DFT results

HISS gives AuGeLa₂ [#38] a volume of 28.0 Å³/atom.

HSE06+D3(BJ) gives InAl2SeS2 [C2/m] a volume of 23.4 Å³/atom.